rock-salt CaO (space group Fm-3m), +5.4% shear strain between [110] and [001]
functional: r2SCAN
lowest optical phonon at the zone centre (negative if imaginary): 278.9 cm⁻¹
mean electronic relative permittivity: 3.530
long-wavelength refractive index (mean over directions): 1.879
expt.: unstrained CaO (Fm-3m): electronic permittivity = 3.4 (from n squared); unstrained CaO (lime, Fm-3m): refractive index = 1.838 (at 589 nm)